Simulation summary

1. Hf2Zr2CN (100) (Cmmm, #65), film 15.1 angstroms in thickness: PBEsol surface formation energy 2.2 J m-2
2. Ca5Pb3 (10-11) (P63/mcm, #193), film 10.4 angstroms in thickness: r2SCAN surface formation energy 0.6 J m-2